formula & system & theory & remark & electron-impact TICS at 70 eV [Å²] & electron-impact TICS at 100 eV [Å²] & electron-impact TICS at 200 eV [Å²] & electron-impact TICS at 500 eV [Å²] & electron-impact TICS at 1000 eV [Å²] \\
\hline
gaseous SeH(SiH3) & name: hydrido(silyl)selenium & binary-encounter-Bethe (BEB) theory on G0W0 levels//ωB97X-D3(BJ) & not checked against measurements & 9.45 & 8.68 & 6.33 & 3.47 & 2.04 \\